First-principles data

An In atom (neighbours O at 2.08, 2.10, 2.14 and 2.24 Å; nearest metal In at 3.26 Å; 2.17 Å from the defect) at an O vacancy (charge +1; the missing O was bonded to 2 In and 2 Zn; nearest metals In at 1.9 Å, In at 2.2 Å, Zn at 2.4 Å, Zn at 3.1 Å and Zn at 3.6 Å) in amorphous InGaZnO₄ with a low mass density of 5.53 g cm⁻³ was studied in HSE06 on r2SCAN geometries (remark: a learned potential made the glass; this form is never the stable one in HSE06), where its s-projected atomic spin population (PAW sphere) equals 0.038 electrons, its p-projected spin density integrated over the atomic PAW sphere equals 0.017 electrons and its atomic d spin population ρ_d within the PAW radius equals 0.003 electrons.